DFT results

compound  space group  method  result
In5P3As2  R3m, #160  r²SCAN  formation energy from the elements -0.38 eV/atom
Mg2Al2S3Te2  P-3m1, #164  HSE06+D3  theoretical smallest direct gap 3.721 eV